{"formula": "NiTi4S8", "sg": "C2/m", "case": "(20-1) face, outermost layer 4 S, subsurface Ti", "xc": "r2SCAN", "E_vac − EF [eV]": 5.70}